Calculated properties

Compound; Symmetry; Functional; Orientationally averaged effective hole mass (harmonic average) [m_0]
Y4InN5; R-3m; GGA-PBE; 0.459